According to DFT (PBEsol), WPdNi2Ge2 (P4mm) (remark: without LO-TO splitting) has an ω_max(Γ) of 290 1/cm.
According to WC, CHf3N2 (C2/m) (remark: doubtful: it includes the strain energy of another functional's geometry) has an energy measured from that of the C2/m ordering with an unlike-pair fraction of 50% of 9.224 meV/atom.
According to N12, Co3Fe3Pt2 (Fmmm) has a near-Fermi-level density of states (DOS, window half-width ≈ 0.2 eV) of 1.029 states/eV per atom, a spin polarization P close to the Fermi level of -43.48 % and a largest atomic spin magnetic moment of 2.608 Bohr magnetons.
At the DFT-LDA level, Co3MoNi2Pt2 (P-4m2) (at p = 4 GPa) shows a near-Fermi-level density of states (DOS, window half-width ≈ 0.2 eV) of 1.177 states/eV per atom, a spin polarization P close to the Fermi level of -64.56 % and a largest atomic spin magnetic moment of 1.731 Bohr magnetons.